Calculated properties

Within DFT (PBEsol), Ca4GaSn [#123] is found to have a bulk modulus of 30 GPa.
Within HISS, LaAlS2 [#31] is found to have an elastic Debye temperature of 374.3 K.
YNaSTe [#160] was studied in r2SCAN meta-GGA, where its volume equals 28 Å³/atom.
Within DFT (PBEsol), CsKPdH2 [#107] (remark: doubtful) is found to have a static permittivity of 11.
Within mBEEF, TlMgZnBO3Br2 [#146] is found to have a hole mass (harmonic mean over directions) of 2.970 m_e.
spinel MgTi2O4 (+3% (110) biaxial strain, out-of-plane dimension fixed) was studied in GFN1-xTB (tight binding), where its lowest optical phonon at the zone centre (negative if imaginary) equals 35.89 cm⁻¹.
Ta2Ru2RhCo3 [#12] was studied in HSE06 hybrid DFT, where its bulk modulus equals 287 GPa.
BaLa2O4 [#227] was studied in r2SCAN meta-GGA, where its lattice constant a equals 10.49 Å, its density equals 5.510 g/cm³, its mean distance to the nearest neighbour equals 2.471 Å and its mean distance from O to its 4 nearest neighbours equals 2.487 Å.
CsHgInI6 [#149] was studied in r2SCAN meta-GGA, where its calculated smallest direct gap equals 2.095 eV.
Within DFT (PBEsol), WTiN [#12] is found to have an energy of formation of -0.8 eV/atom.
titanium monosilicide [#123] was studied in DFT (PBEsol), where its mean Fermi velocity equals 4.962 10⁵ m/s.
NiSiGe [#216] was studied in PET-OMat-S (machine-learned potential), where its bulk modulus equals 131 GPa.